Simulation summary

MACE-MPA-0 (machine-learned potential) predicts that Ti2InTe4 [P2/m] (on the lattice of Zr2InTe4) has a bulk modulus B of 15 GPa. SevenNet-l3i5 (machine-learned potential) gives MnTe (manganese telluride) [#87] (remark: doubtful: the cell is unstable against strain in DFT) a bulk modulus B of 26 GPa. Experimentally, MnTe (P63/mmc) has a bulk modulus of 54 GPa. r2SCAN predicts that Mg3PbH2 [Cmcm] has a bulk modulus B of 49 GPa. r2SCAN predicts that CuFeBi [P4/nmm] has a bulk modulus B of 75 GPa. LDA predicts that CoIr2Zn intermetallic [#99] (remark: doubtful) has a bulk modulus B of 270 GPa. N12 gives In2Al2PSb3 [#115] a bulk modulus B of 54 GPa. PBEsol gives V11Ni [Immm] a bulk modulus B of 201 GPa. MACE-MPA-0 (machine-learned potential) predicts that MnPd4Au intermetallic [#2] has a bulk modulus B of 144 GPa.